Computed values

Task: estimate the HISS result for the (11-20) surface of SnSi8C (space group R3m) (7.5 Å film) (remark: doubtful).
Answer: calculated smallest valence-to-conduction band gap at the same k-point 0.271 eV

Q: What does HSEsol give for the (100) surface of Ba2SrAg (space group Pnma) (8.5 Å film)?
A: The work function Φ is 2.2 eV.

Task: estimate the r²SCAN+rVV10 result for the (001) surface of tetragonal Ni<sub>4</sub>Al (space group I4/m) (film thickness 7.1 Å).
Answer: D(E) averaged from about 0.2 eV below to about 0.2 eV above E<sub>F</sub> 1.531 states/eV per atom

Q: What does DFT (LDA) give for the Au<sub>Ni</sub> defect (5-fold site) in tetragonal YNi<sub>3</sub>Si<sub>3</sub> (space group I4/mmm) (1 in every 12 substituted)?
A: The D(E) averaged from about 0.4 eV below to about 0.4 eV above E<sub>F</sub> is 0.379 states/eV per atom.

Q: What does r²SCAN+rVV10 give for the Sn<sub>i</sub>[0] defect in orthorhombic MgSn<sub>3</sub>Zn<sub>2</sub>O<sub>6</sub> (space group Pmm2) (cell size N<sub>atoms</sub> = 24)?
A: The calculated largest spacing between adjacent energy levels near the Fermi level is 0.245 eV and the calculated E<sub>LUMO</sub> − E<sub>HOMO</sub> is 0.245 eV.

Q: What does DFT (PBEsol) give for tetragonal Li<sub>2</sub>TlAsS<sub>4</sub> (space group I-42m)?
A: The formation energy is -0.6 eV per atom.

Q: What does DFT (PBEsol) give for the W<sub>Nb</sub> defect (site 2 of 2) in monoclinic Hf<sub>2</sub>Nb<sub>3</sub>C<sub>5</sub> (space group C2/m) (1 in every 9 substituted)?
A: The energy of substitution is 1.4 eV.

Task: estimate the r²SCAN+SOC result for a neutral Se-on-S antisite (site 3 of 3) in Mg2Pb2S3Se (space group Pm) (32-atom cell, from the pure elements) (remark: doubtful: it includes the strain energy of another functional's geometry).
Answer: E<sub>f</sub> 0.3 eV

Task: estimate the BEEF-vdW result for monoclinic RhTaO<sub>4</sub> (space group P2/c).
Answer: electron effective mass m* 0.71 m_e

Q: What does hybrid DFT (HSE06) give for the Ru<sub>Ta</sub> defect in trigonal BaTa<sub>2</sub>O<sub>6</sub> (space group P-31m) (16.7% Ru doping)?
A: The lattice parameter a is 5.319 angstrom, the lattice parameter c is 5.705 angstrom, the ⟨d⟩ from the doped site to its 6 NNs is 1.941 angstrom and the relative change in mean atomic volume is -0.808 %.

Task: estimate the rMS-RPBEl result for hexagonal TaNiCu (space group P-6m2).
Answer: D(E) averaged from about 0.2 eV below to about 0.2 eV above E<sub>F</sub> 0.679 states/eV per atom and ⟨v<sub>F</sub>⟩ 4.530 10⁵ m/s

Q: What does rMS-RPBEl give for the (0001) surface of trigonal WCuAl (space group P3<sub>1</sub>12) (film thickness 10.6 Å)?
A: The D(E) averaged from about 0.2 eV below to about 0.2 eV above E<sub>F</sub> is 0.687 states/eV per atom.

Task: estimate the hybrid DFT (HSE06) result for the (100) surface of orthorhombic Co<sub>3</sub>Pt<sub>3</sub>Ni<sub>2</sub> (space group Immm) (film thickness 9.1 Å) (remark: doubtful: it includes the strain energy of another functional's geometry).
Answer: specific surface energy 1.9 J/m²

Q: What does r²SCAN+SOC give for the (100) surface of tetragonal LaZnSi (space group I-4m2) (film thickness 6.3 Å)?
A: The work function Φ is 3.3 eV.

Task: estimate the DFT (r2SCAN) result for the Ru<sub>Zn</sub> defect in LN-type ZnSnO<sub>3</sub> (1 in every 8 substituted).
Answer: energy of substitution 3.1 eV

Q: What does DFT (r2SCAN) give for the (100) surface of tetragonal WTi<sub>3</sub>C<sub>4</sub> (space group I4/mmm) (film thickness 10.7 Å)?
A: The D(E) averaged from about 0.2 eV below to about 0.2 eV above E<sub>F</sub> is 0.276 states/eV per atom.